The (0001) surface of Sn4As3 [R-3m] was studied in r2SCAN (remark: on (0001), nearest to As and Sn), where its barrier to splitting adsorbed H2O in r2SCAN equals 1.17 eV, its barrier to splitting gaseous H2O in r2SCAN equals 1.05 eV, its energy of H2O's fragments side by side in r2SCAN equals 0.91 eV and its transition-state energy for splitting H2O in r2SCAN equals 1.048 eV. Within r2SCAN, the (111) facet of fcc iridium (remark: on (111)) is found to have a barrier to splitting adsorbed H2O in r2SCAN of 0.86 eV, a barrier to splitting gaseous H2O in r2SCAN of 0.45 eV, an energy of H2O's fragments side by side in r2SCAN of -0.04 eV and a transition-state energy for splitting H2O in r2SCAN of 0.453 eV. Within r2SCAN, the (001) facet of tetragonal ordered Hf0.5Zr2.5Si2 [P4/m] (remark: on the Zr side of (001), nearest to Zr) is found to have a barrier to splitting adsorbed H2O in r2SCAN of 0.01 eV and a transition-state energy for splitting H2O in r2SCAN of -0.91 eV. Within r2SCAN, the (001) facet of tetragonal Pt5PbSi [P4/mmm] (remark: on the Pt side of (001), next to Pt) is found to have a barrier to splitting adsorbed H2O in r2SCAN of 0.74 eV, a barrier to splitting gaseous H2O in r2SCAN of 0.26 eV, an energy of H2O's fragments side by side in r2SCAN of -0.28 eV and a transition-state energy for splitting H2O in r2SCAN of 0.257 eV. Within r2SCAN, the (100) facet of monoclinic Sr3Ni2In3 [C2/m] (remark: on the first side of (100), O next to Sr, H to In and Sr) is found to have a barrier to splitting adsorbed H2O in r2SCAN of 0.29 eV and a transition-state energy for splitting H2O in r2SCAN of -0.511 eV. The (100) facet of orthorhombic MgHf3N4 [Cmmm] was studied in r2SCAN (remark: on the MgHfN2 side of (100), O next to Hf, H to Hf and N), where its barrier to splitting adsorbed H2O in r2SCAN equals 0.06 eV and its transition-state energy for splitting H2O in r2SCAN equals -0.625 eV. Within r2SCAN, the (001) surface of ZrPd5Si [P4/mmm] (remark: on (001), O next to Si, H to Pd) is found to have a barrier to splitting adsorbed H2O in r2SCAN of 0.50 eV, a barrier to splitting gaseous H2O in r2SCAN of 0.23 eV, an energy of H2O's fragments side by side in r2SCAN of -1.58 eV and a transition-state energy for splitting H2O in r2SCAN of 0.234 eV. The (010) facet of orthorhombic Zr5Co4Ni [Cmcm] was studied in r2SCAN (remark: on (010), O next to Zr, H to Ni and Zr), where its barrier to splitting adsorbed H2O in r2SCAN equals 0.12 eV and its energy of H2O's fragments side by side in r2SCAN equals -2.83 eV. The (0001) surface of Li7Pb2 [P-3m1] was studied in r2SCAN (remark: on (0001), O next to Li, H to Li and Pb), where its barrier to splitting adsorbed H2O in r2SCAN equals 0.53 eV, its energy of H2O's fragments side by side in r2SCAN equals -1.40 eV and its transition-state energy for splitting H2O in r2SCAN equals -0.154 eV. Within r2SCAN, the (001) facet of monoclinic La4YTe7 [C2/m] (remark: on the second side of (001), O next to La, H to La and Te) is found to have a barrier to splitting adsorbed H2O in r2SCAN of 0.89 eV and a transition-state energy for splitting H2O in r2SCAN of -0.087 eV. Within r2SCAN, the (111) surface of YRu2B2 [Fddd] (remark: on (111), O next to Y, H to Ru and Y) is found to have a barrier to splitting adsorbed H2O in r2SCAN of 0.35 eV and a transition-state energy for splitting H2O in r2SCAN of -0.777 eV. The (001) surface of Ti2Ta2C3 [C2/m] was studied in r2SCAN (remark: on (001), next to Ti), where its barrier to splitting adsorbed H2O in r2SCAN equals 0.13 eV and its transition-state energy for splitting H2O in r2SCAN equals -0.944 eV. Within r2SCAN, the (110) facet of tetragonal TaNb2Mo2 [I4/mmm] (remark: on (110), nearest to Mo and Nb) is found to have a barrier to splitting adsorbed H2O in r2SCAN of 0.19 eV, a transition-state energy for splitting H2O in r2SCAN of -0.49 eV and an energy of H2O's fragments side by side in r2SCAN of -2.91 eV. Within r2SCAN, the (103) facet of tetragonal FeNi3Be2 [P4/mmm] (remark: on (103), O next to Be, H to Ni) is found to have a barrier to splitting adsorbed H2O in r2SCAN of 0.55 eV. Within r2SCAN, the (110) surface of Fe8Co [I4/mmm] (remark: on the Fe side of (110), next to Fe) is found to have a barrier to splitting adsorbed H2O in r2SCAN of 0.42 eV, an energy of H2O's fragments side by side in r2SCAN of -2.11 eV and a transition-state energy for splitting H2O in r2SCAN of -0.089 eV. The (150) facet of orthorhombic NbMnB3 [Cmcm] was studied in r2SCAN (remark: on (150), O next to Mn, H to B and Mn), where its barrier to splitting adsorbed H2O in r2SCAN equals 0.52 eV, its energy of H2O's fragments side by side in r2SCAN equals -1.56 eV and its transition-state energy for splitting H2O in r2SCAN equals -0.227 eV.